Simulation summary

Task: estimate the LDA result for TaBGe2 (space group P3m1).
Answer: formation energy 0.28 eV per atom

Task: estimate the PET-OMat-S (machine-learned potential) result for PbCdSSe (space group P3m1).
Answer: formation energy -0.50 eV per atom